First-principles data

Within GGA-PBE, the scandium vanadium silicide ScVSi₂ (Pmma) is found to have a mean density of states in a window of roughly ±0.2 eV centred on E_F of 0.882 states/eV per atom.
the strontium zirconium niobium oxide Sr₂ZrNbO₆ (I4/m) ((100) plane strained biaxially by +2.4%) was studied in CHGNet 0.3.0 (machine-learned potential), where its cell volume per atom equals 14.3 Å³ per atom.